hybrid DFT (HSE06) gives Mn on Ga's site in wurtzite GaN in P63mc (charge +1, spin 3/2, about Cs symmetry, nucleus: Ga with 4 N at 1.93 to 2.00 Å, 3.21 Å from the atom with the most spin, mean of 2 alike) (remark: the isotropic part lacks core polarization) a smallest-magnitude principal value of the ⁶⁹Ga hyperfine tensor of 24.6 MHz, a ⁶⁹Ga principal hyperfine coupling constant (second largest in magnitude) of 25.0 MHz and a gallium-69 hyperfine parameter along the principal axis of strongest coupling of 29.3 MHz.